rev-vdW-DF2 predicts that subsurface interstitial Cl under the Si-terminated C49-TiSi2(021) surface (axes a < c < b, 1.2 Cl atoms/nm², most stable site up to 2.37 Å deep) (remark: the real surface would probably be partly covered by its own adatoms; metastable, as a structure with a displaced host atom lies over 1 eV lower) has a Cl height above the topmost atoms of the clean surface of -2.35 angstrom, a Cl–Si nearest-neighbour distance of 2.11 angstrom, a Cl–Ti nearest-neighbour distance of 2.38 angstrom and a net charge on chlorine (Bader partitioning) of -1.01 e. PBEsol ΔSCF on r2SCAN+rVV10 geometries predicts that a C atom (bonded to 3 H and N; one of 6 alike) of intact adsorbed ZrCp(NMe2)3 on p(2×1)-O/Mo(110) (0.5 ML, threefold hollow) (coverage 0.89 per nm²) (remark: not checked against measurements; at best metastable, as a reacted form is lower) has a C 1s XPS chemical shift vs. C bonded to 3 H and N in gas-phase CpZr[N(CH3)2]3 (adsorbate-free surface work function added) of -0.46 eV. HSE06 predicts that the fluorine–strontium complex (FO–SrHf) in ferroelectric orthorhombic HfO2 (in its lowest form at each charge) (remark: not checked against measurements) has a formation energy change ΔE_form at the VBM for defect charge -3 and a -1.5% hydrostatic change in cell volume of 341 meV, a formation energy change ΔE_form at the VBM for defect charge -3 and a +1.5% hydrostatic change in cell volume of -330 meV, a change in defect formation energy at -2% biaxial strain in the (001) plane for charge state -3, with the Fermi level at the VBM of 330 meV, a change in defect formation energy at +2% biaxial strain in the (001) plane for charge state -3, with the Fermi level at the VBM of -460 meV, a strain-induced shift in formation energy for charge state q = -3 with EF at the valence band maximum, uniaxial stress along [100], ε = -1% of 24 meV and a strain-induced shift in formation energy for charge state q = -3 with EF at the valence band maximum, uniaxial stress along [100], ε = +1% of -34 meV. CCSD(T)//ωB97X-D3(BJ) gives the homogeneous gas-phase protolytic reaction between Ga(C2H5)2(OH) and H2O producing Ga(C2H5)(OH)2 and C2H6 (remark: the same calculation in ωB97M-V missed its lab check on activation energies; its basis overbinds saddles with such heavy atoms, so the barrier is probably too low) an enthalpy barrier at 298 K with respect to the free reactants on the singlet potential energy surface of 54.1 kJ mol⁻¹. r2SCAN gives the nitrogen–oxygen complex (N_Si–O_i) in diamond cubic Si (net spin 1 μB at charge 0 and 0 μB at charge -1) (remark: such values missed their lab check) a FWHM at 0 K of the luminescence from hole capture by a centre of charge -1 of 0.18 eV. LC-ωPBE-D3(BJ)/SMD//B3LYP-D4 predicts that the wet-etch step in which aqueous F⁻ breaks the Si-Ge bond of the SiGe cluster model Si(GeH3)(OH)2-GeH3 (no further explicit waters, etchant at 1 mol/L, associative path) (remark: this method missed its lab check; the change with temperature is unreliable; with so few waters the barrier may be far off; ωB97M-V's barriers for Ge and SiGe are far above those from measured etch rates) has a log10 of the pseudo-first-order Eyring rate constant per bond in s⁻¹ at 80 °C and 1 mol/L etchant of 9.1. r2SCAN+rVV10 predicts that the etch step (*C)2(*CH)CH + I(g) → (*C)2(*CH)C• + HI(g) (I• taking H) on diamond(100)(2×1) with each dimer atom capped by one H (1.01 nm² cell) (remark: this method missed its lab check on barriers; no saddle was found; semilocal DFT tends to lower or remove radicals' barriers; the gas has taken charge in one state, which semilocal DFT tends to put too low) has an activation energy Ea, referenced to the adsorbed state of 1.73 eV. r2SCAN ΔSCF gives an O atom (bonded to 1 Al at 1.89 Å, 3 Zr at 2.19 to 2.38 Å and 1 Ti at 2.23 Å; bonded to the added Al; 2.2 Å into the monoclinic ZrO2(010) from the electrode's outer plane) at Al on N's site (2.4 Å into the monoclinic ZrO2(010) from the electrode's outer plane) in a stack of monoclinic ZrO2(010) between TiN(001) electrodes (remark: atoms' shifts narrowly missed their lab check; one small model of the interface; the stack has a lower, rebuilt form; includes a wider rearrangement of the stack; atoms move off their sites; the stack's own moments are left out) an EB(O 1s, with defect) − EB(O 1s, same atom without defect) of 0.55 eV. r2SCAN+rVV10 predicts that hydroxyl-terminated cubic bixbyite Y2O3(111) carrying 3.1 bridging OH groups per nm², after 1.0 OH groups per nm² were each replaced by one Br (1.94 nm² cell) (remark: from a provisional projection) has a mean Br-Y ICOHP for added Br bonded to 3 Y of -1.86 eV and a ⟨ICOBI⟩(Br–Y), added Br, CN_Y = 3 of 0.30. HSE06 predicts that ZrO2 in the monoclinic P21/c phase, Y substituting on 6.25% of cation sites and H on 3.12% of anion sites (stress-free, one quasi-random Zr30Y2O62H2 cell) (remark: not checked against measurements) has a calculated electronic band gap (counting any defect levels) of 5.4 eV. HISS predicts that H_i in a-In-Sb-O (In:Sb = 5:1) (mean over sites, Fermi level at the conduction band minimum, against ½H2) (remark: a learned potential made the glass; not checked against measurements) has a defect formation energy, q = +1 of -0.92 eV and an E_form at charge -1 (only hydride sites included at charge -1) of 1.26 eV. r2SCAN+rVV10 gives interstitial C at the coincidence interface of C54 TiSi2(001) with two sheets of graphene (one solute atom per 0.59 nm², matched at 1:4 surface cells, rotated by 0.1°, graphene strained by -2.8% and -3.4%, with a the shortest axis and c the longest) (remark: the same calculation in r2SCAN missed its lab check; an idealized interface, with no sites tried inside the graphene; may depend strongly on the coverage; may not be fully relaxed; the fracture surfaces are metastable) a Rice-Wang change in work of separation per solute atom, solute on the TiSi2 fracture surface (negative if embrittling) of -0.81 eV and a change in interfacial work of separation ΔW_sep per area, solute on the TiSi2 side after fracture of -0.22 J m-2. r2SCAN+rVV10 gives the etch step (*Ge)2(*GeH)Ge• + CCl4(g) → (*Ge)2(*GeH)GeCl + CCl3(g) (the dangling bond taking Cl from CCl4) on Ge(100)-(2×1), with one H on each dimer atom (1.28 nm² cell) a ΔZPE‡ (relative to the adsorbed state) of -0.01 eV, a zero-point correction to the barrier measured from the separated reactants of -0.01 eV, a zero-point contribution to the adsorption energy of the reactant of 0 eV and a zero-point correction ΔE_ZPE to the energy of reaction from isolated reactants to isolated products of -0.02 eV. ωB97M-V//r2SCAN+rVV10 gives the reaction Hf(NMe2)2* + F* + HNMe2(g) → Hf(NMe2)3* + HF(g) at a top Hf atom (originally bonded to 6 F; already out on the surface, 6.3 Å from its lattice site) on fluorinated monoclinic HfO2(-111), with 18.3 F per nm² (in a rebuilt form of the surface, 1.31 nm² cell) (remark: not checked against measurements; includes a rearrangement of the surface; the last uptake includes an O atom's return to its site; the surface has many rebuilt forms, and lower ones may exist; the surface is metastable, as it has a lower form) a reaction energy for uptake of the ligand of 1.41 eV. rev-vdW-DF2 predicts that the surface reaction C6H6(ads) → cyclo[CCHCHCHCHCH](ads) + H(ads) on Ir(100) (remark: not checked against measurements) has a reaction energy E_rxn, non-interacting separate adsorbates of 0.66 eV. HSE06 gives As on Ga's site next to Be on Ga's site in zinc-blende GaAs (space group F-43m) (in its lowest form at each charge) an ε(+1/0) − E_VBM at ΔV/V = -1.5% (hydrostatic) of 0.730 eV, an ε(+1/0) − E_VBM at ΔV/V = +1.5% (hydrostatic) of 0.697 eV, a charge transition level ε(+1/0) relative to the VBM at -2% biaxial strain in the (001) plane, most favorable defect orientation of 0.659 eV, a charge transition level ε(+1/0) relative to the VBM at +2% biaxial strain in the (001) plane, most favorable defect orientation of 0.547 eV, an ε(+1/0) − E_VBM for the lowest-energy orientation under [110] uniaxial stress at -1% strain of 0.653 eV and an ε(+1/0) − E_VBM for the lowest-energy orientation under [110] uniaxial stress at +1% strain of 0.664 eV. RPBE//r2SCAN+rVV10 gives the reaction O-H* + GeF4 → O-GeF3* + HF (first ligand exchange) on hydroxylated α-Al2O3(0001) slab carrying 15.3 bridging OH groups per square nanometre (1.37 nm² cell) (remark: r2SCAN+rVV10 missed its lab check on barriers; the path ends above the lowest product, and the step's own rise may be far lower) an overall Ea (max. rise from any state to a later state, incl. desorption) of 0.48 eV. r2SCAN+rVV10 gives the reaction Zn-O + HF → Zn-F + H-O of one molecule with one Zn-O bond in ZnSnO3 glass (at one 2 Å bond picked for a low transition state and for a low product, with the attacked Zn bonded to 4 O, and the leaving O to 1 Zn and 2 Sn at angles of 102° and 117° to the bond, before the molecule comes) (remark: a learned potential made the glass) a net Bader charge of the zinc atom under attack of 1.34 e and an AIM charge on the departing oxygen atom of -1.28 e. r2SCAN gives Ti transport along the Σ11 (113)/[1-10] symmetric tilt grain boundary in face-centred cubic Al (remark: this method missed its lab check) an energy difference between substitutional Ti and the most stable state of Ti there of 0.00 eV, a ΔE(Ti_Al–V_Al) vs. the lowest-energy Ti configuration there of 0.59 eV and an energy of interstitial or interstitialcy Ti above the most favourable Ti configuration there of 1.79 eV. transition-state theory on ωB97M-V//r2SCAN+rVV10 gives the reaction O-ZnMe* + H2O → O-Zn(OH)* + CH4 (co-reactant's ligand exchange; following O-H* + ZnMe2 → O-ZnMe* + CH4; the grafted Zn is bonded to one O and two OH of the surface) on hydroxylated β-Ga2O3(010), with 5.8 terminal OH and 5.8 bridging OH per nm² (1.37 nm² cell) (remark: r2SCAN+rVV10 missed its lab check on barriers) a common logarithm of the rate constant in s⁻¹ for the adsorbed reactant to cross the barrier at 300 °C of 3.0 and a common logarithm of the rate constant in s⁻¹ for the adsorbed reactant to cross the barrier at 400 °C of 4.4. r2SCAN on HSE06 geometries predicts that the phosphorus–yttrium complex (PSi–YZr) in zircon (ZrSiO4) (charge +1, spin 1/2, about Cs symmetry, nucleus: O with 1 Si at 1.59 Å, 1 Zr at 2.14 Å and 1 Y at 2.35 Å, 2.52 Å from the atom with the most spin) has an electric quadrupole interaction constant eQV_zz/h of O-17 of -2.58 MHz and a Voronoi atomic spin population ρ of 0.040 electrons. HSE06 on r2SCAN geometries predicts that a Zn atom (bonded to 3 O; to 4 O without the defect; 2.68 Å from the defect) at an O vacancy holding two H (charge +2; as one H on metal and a hydroxyl; the missing O was bonded to 4 Zn; nearest metals Zn at 1.9 Å, Zn at 2.0 Å, Zn at 2.4 Å, Zn at 2.7 Å and Zn at 3.5 Å) in amorphous Ga-Zn mixed oxide with a molar Ga-to-Zn ratio of 1:5 (remark: such values missed their lab check; a learned potential made the glass) has a ⁶⁷Zn C_Q of 50.6 MHz. harmonic transition-state theory on r2SCAN+rVV10//rev-vdW-DF2 predicts that the reaction Ru(dmbd)(CO)3* + O* → Ru(dmbd)(CO)2* + CO2* on Ru(10-15) (dmbd: 2,3-dimethylbutadiene) (remark: the same calculation in rev-vdW-DF2 missed its lab check on barriers; the barrier may be far too high, as the path may not begin at the reactant's lowest pose; only an estimate, as no saddle converged) has a log10(kf/s⁻¹) at 200 °C, per site at unit coverages of -2.7, a log10(kf/s⁻¹) at 300 °C, per site at unit coverages of 0.1 and a log10(kf/s⁻¹) at 400 °C, per site at unit coverages of 2.1. optB88-vdW//rev-vdW-DF2 predicts that the reaction O2* → 2 O* on Rh(111) precovered with 1.3 hfac per nm² (1.57 nm² cell, hfac: hexafluoroacetylacetonate) (remark: the same calculation in rev-vdW-DF2 missed its lab check on clean surfaces' barriers; any barrier to entering the layer is left out) has an Ea,app (from the gas-phase reactant) of -1.61 eV.